Calculated properties

trigonal SiO2 (space group P3121), trigonal α-quartz lattice, (01-11)[-12-1-3] shear loading, other strains unconstrained by r²SCAN (remark: the indices depend on the axes' setting, which may be turned 180° about c from the usual one) → change in volume when sheared to 42% strain -5.8 %, change in volume when sheared to 43% strain -5.3 %, change in volume when sheared to 43.8% strain -5.1 %, change in volume when sheared to 44.6% strain -4.5 %, change in volume when sheared to 45.5% strain -7.3 %
tetragonal WSi2 (space group I4/mmm), C11b phase, tensile loading in the [100] direction with the other stresses relaxed, hydrostatic pressure fixed at 8 GPa, stress and strain measured from the hydrostatically loaded state by r²SCAN (remark: past the first instability in r2SCAN) → ΔV/V0 at 15% tensile strain 8.5 %, ΔV/V0 at 16.2% tensile strain 8.8 %, ΔV/V0 at 17.5% tensile strain 8.5 %